At the DFT-PBEsol level, ordered SnS0.5Te0.25Se0.25 (space group Pm) (at a pressure of 1.5 GPa) shows a longest distance from Se to its first shell of neighbours of 2.777 Å and a change in volume of -3.946 %. At the GW (G₀W₀@PBE) level, berndtite (SnS2) (space group P-3m1) shows a computed smallest direct gap of 2.585 eV. As measured, SnS2 (P-3m1) has a smallest direct gap of 2.88 eV (CdI2 type, single crystal, forbidden direct transitions, optical absorption). At the HSE06@PBE level, defect chalcopyrite HgAl2S4 (in the HgGa2S4 lattice) shows a computed smallest direct gap of 3.207 eV. At the SevenNet-l3i5 (machine-learned potential) level, the chromium sulfide CrS2 (space group Fd-3m) (Fd-3m input geometry) (remark: doubtful: it includes the strain energy of another functional's geometry) shows a formation energy of -0.54 eV per atom. At the DFT-HSE06 level, PbSrHfTiO6 (space group Pmm2) (in the BaSrHfTiO6 lattice) shows a computed smallest direct gap of 4.424 eV. According to DFT-PBEsol, the scandium gallium yttrium nitride Sc2GaYN4 (space group Imm2) has a formation energy of -1.46 eV per atom. According to DFT-PBEsol, the Ag-In compound AgIn (space group C2/m) (-3.6% (001) biaxial strain) has a density of states within about 0.2 eV of the Fermi level of 0.289 states/eV per atom, a mean Fermi velocity of 12.43 10⁵ m/s, an energy relative to the unstrained cell of 22.14 meV/atom and a mean in-plane stress, positive in tension of -5.017 GPa. According to PBE0@PBE, ZnHfO3 (space group R3c) has a computed band gap of 6.20 eV.